Simulation summary

formula & symmetry & system & theory & remark & result \\
\hline
Bi2Se3 & P2_1/m, no. 11 & electron transport & r²SCAN + spin-orbit coupling & The undoped crystal's own electrons and holes change the coefficient by 10 μV/K or more up to 10¹⁸ per cm³ at 600 K and up to 10¹⁹ at 900 K, and the second set's often at heavier doping and lower temperature too. Those values hang on the gap, and on giving electrons and holes the same relaxation time. r2SCAN usually makes a gap too narrow. HSE06 gives these bands a gap of 0.62 eV & Seebeck coefficient at room temperature and a carrier concentration of 1e+21 cm⁻³ -11 uV/K \\
Ti2BaF10 & C2/c, no. 15 & Ta at the Ti position (Ta_Ti), in the growth limit that most favours this defect & r²SCAN with HSE06 band edges & further charges may be stable; Its formation energy is below zero at every Fermi level, so either the crystal takes up this defect in bulk, or a competing phase that would limit it isn't listed & formation energy (charge 0, Fermi level at VBM) -0.53 eV \\